| Formula | Symmetry | Functional | Result |
|---|---|---|---|
| orthorhombic BeSiN2 | - | r2SCAN+rVV10 | G-modulus 188 GPa; Young's modulus 447 GPa |
| B2 MgDy | - | r²SCAN | G-modulus 22 GPa; Young's modulus 56 GPa |
| Pd2Li4GeTe | P-4m2, tetragonal | r2SCAN+rVV10 | G-modulus 28 GPa; Young's modulus 73 GPa |
| Ba3IrN3 | P63/m | r²SCAN | G-modulus 30 GPa; Young's modulus 77 GPa |
| Zr7TaN8 | Fm-3m | r²SCAN | G-modulus 157 GPa; Young's modulus 395 GPa |
| strontium titanium oxide SrTi2O5 | Cmcm, orthorhombic | r²SCAN | G-modulus 56 GPa; Young's modulus 148 GPa |
| MgGa2SiAs4 | I-4 | r2SCAN+rVV10 | G-modulus 38 GPa; Young's modulus 97 GPa |
| barium manganese oxide Ba4Mn3O10 | Cmce, orthorhombic | r2SCAN+U | G-modulus 57 GPa; Young's modulus 145 GPa |
| L12 InLa3 | - | r2SCAN+rVV10 | G-modulus 24 GPa; Young's modulus 59 GPa |
| LaAsSe | Pnma, orthorhombic | r2SCAN+rVV10 | G-modulus 44 GPa; Young's modulus 109 GPa |
| calcium hafnium zirconium nitride CaHfZrN3 | P-3m1, trigonal | r²SCAN | G-modulus 152 GPa; Young's modulus 365 GPa |
| V2O9Se2 | P21/c, monoclinic | r²SCAN | G-modulus 28 GPa; Young's modulus 69 GPa |
| intermetallic YSc2Au6 | Immm, orthorhombic | r²SCAN | G-modulus 48 GPa; Young's modulus 128 GPa |
| nickel antimonide Ni3Sb | Pm-3m, cubic | r²SCAN | G-modulus 71 GPa |
| cesium hafnium antimonide CsHf3Sb5 | P6/mmm, hexagonal | r²SCAN | G-modulus 12 GPa; Young's modulus 31 GPa |
| MnPbSBr2 | Pnma, orthorhombic | r2SCAN+U+rVV10 | G-modulus 17 GPa; Young's modulus 46 GPa |
| AlZnCs2As2Br | I-4m2, tetragonal | r²SCAN | G-modulus 18 GPa; Young's modulus 45 GPa |
| normal spinel In2MgO4 | - | r²SCAN | G-modulus 65 GPa; Young's modulus 170 GPa |
| gallium hafnium oxide Ga4Hf5O16 | C2/m, monoclinic | r²SCAN | G-modulus 80 GPa; Young's modulus 209 GPa |
| Mn2FeN3 | I4/mmm | r²SCAN | G-modulus 117 GPa; Young's modulus 295 GPa |
| manganese rhodium oxide Mn2RhO6 | P42/mnm, tetragonal | r2SCAN+U | G-modulus 111 GPa; Young's modulus 290 GPa |
| intermetallic RuAl2 | I4/mmm, tetragonal | r²SCAN | G-modulus 138 GPa; Young's modulus 332 GPa |
| dysprosium cadmium titanium oxide Dy6CdTiO12 | Cm, monoclinic | r²SCAN | G-modulus 59 GPa; Young's modulus 153 GPa |
| Nb3TiLaPb3O14 | P1, triclinic | r²SCAN | G-modulus 44 GPa; Young's modulus 119 GPa |
| Ta3WN4 | P-6m2 | r²SCAN | G-modulus 230 GPa; Young's modulus 571 GPa |
| barium copper titanium telluride BaCu2TiTe4 | P3121, trigonal | r²SCAN | G-modulus 15 GPa; Young's modulus 41 GPa |
| LuSe2S | Cmcm | r2SCAN+rVV10 | G-modulus 34 GPa; Young's modulus 86 GPa |
| Te7S2 | C2 | r2SCAN+rVV10 | G-modulus 10 GPa; Young's modulus 26 GPa |
| hafnium tantalum nitride Hf2TaN2 | R3m, rhombohedral | GGA-PBEsol | G-modulus 136 GPa; Young's modulus 347 GPa |
| thallium barium niobium oxide TlBaNbO4 | P212121, orthorhombic | r²SCAN | G-modulus 23 GPa; Young's modulus 61 GPa |
| TiMgSc2B4N2 | R-3m, rhombohedral | r²SCAN | G-modulus 169 GPa; Young's modulus 393 GPa |
| tantalum vanadium oxide TaVO5 | P4/n, tetragonal | r2SCAN+U | G-modulus 56 GPa; Young's modulus 125 GPa |